DFT results

Crystal  Symmetry  System  Theory  Remark  Result
theta-Al₂O₃  -  Hf substituting for Al paired with Si substituting for Al, charge +1, spin 1/2, on the Al site with 4 O at a mean 1.77 Å and the Al site with 6 O at a mean 1.93 Å, about Cs symmetry, nucleus: O with 1 Si at 1.63 Å and 2 Al at 1.97 Å, 3.4 Å from the atom with the most spin  DD-PBE0 on HSE06 geometries  this charge is never the stable one  isotropic ¹⁷O hyperfine constant A_iso -25.5 MHz; anisotropic part b of the ¹⁷O hyperfine interaction (A∥ = a_iso + 2b) -2.18 MHz; e²qQ/h for ¹⁷O -3.94 MHz; net spin within the atom's Voronoi cell 0.035 electrons
m-ZrO₂  -  Te substituting for O, charge +1, spin 1/2, on the O site with 3 Zr at a mean 2.09 Å, about C1 symmetry, nucleus: O with 4 Zr at 2.09 to 2.38 Å, 2.87 Å from the atom with the most spin  DD-PBE0 on HSE06 geometries  this charge is never the stable one  isotropic ¹⁷O hyperfine constant A_iso -8.38 MHz; anisotropic part b of the ¹⁷O hyperfine interaction (A∥ = a_iso + 2b) -1.87 MHz; e²qQ/h for ¹⁷O -1.10 MHz; net spin within the atom's Voronoi cell 0.014 electrons
HfZrO4  Pc  La on Zr's site next to W on Hf's site, polar orthorhombic phase, Hf and Zr in alternate (001) planes, charge -3, spin 1, about C1 symmetry, nucleus: O with 2 Zr at 2.00 to 2.10 Å and 1 W at 2.07 Å, 2.07 Å from the atom with the most spin  HSE06  -  isotropic ¹⁷O hyperfine constant A_iso -3.72 MHz; anisotropic part b of the ¹⁷O hyperfine interaction (A∥ = a_iso + 2b) 2.74 MHz; net spin within the atom's Voronoi cell 0.073 electrons; s-orbital spin population in the atom's PAW sphere 0.001 electrons; integrated p spin density inside the atomic PAW sphere 0.024 electrons
quartz (SiO₂)  P3₂21, trigonal  Ge substituting for Si paired with Zr substituting for Si, charge -1, spin 1/2, about C1 symmetry, nucleus: O with 1 Si at 1.59 Å and 1 Ge at 1.81 Å, 1.81 Å from the atom with the most spin  HSE06  a lower, rearranged state exists  isotropic ¹⁷O hyperfine constant A_iso -50.8 MHz; anisotropic part b of the ¹⁷O hyperfine interaction (A∥ = a_iso + 2b) -7.09 MHz; e²qQ/h for ¹⁷O -5.35 MHz; asymmetry parameter η 0.46; net spin within the atom's Voronoi cell 0.045 electrons; s-orbital spin population in the atom's PAW sphere 0.006 electrons
ferroelectric orthorhombic HfO₂  -  F substituting for O paired with Si substituting for Hf, charge 0, spin 1/2, on the O site with 3 Hf at a mean 2.10 Å, about C1 symmetry, nucleus: O with 3 Hf at 2.06 to 2.11 Å, 3.0 Å from the atom with the most spin  PBEsol on HSE06 geometries  this charge is never the stable one; the electron may be partly the host's own  isotropic ¹⁷O hyperfine constant A_iso -26.8 MHz; anisotropic part b of the ¹⁷O hyperfine interaction (A∥ = a_iso + 2b) -3.30 MHz; e²qQ/h for ¹⁷O 1.25 MHz; net spin within the atom's Voronoi cell 0.047 electrons
β-Ga₂O₃  C2/m, monoclinic  Ca substituting for Ga paired with H at an interstitial site, charge +1, spin 1/2, on the Ga site with 6 O at a mean 2.00 Å, about C1 symmetry, nucleus: O with 3 Ga at 1.84 to 1.98 Å, 2.78 Å from the atom with the most spin  PBEsol on HSE06 geometries  -  isotropic ¹⁷O hyperfine constant A_iso -12.0 MHz; anisotropic part b of the ¹⁷O hyperfine interaction (A∥ = a_iso + 2b) -19.2 MHz; e²qQ/h for ¹⁷O 3.03 MHz; net spin within the atom's Voronoi cell 0.123 electrons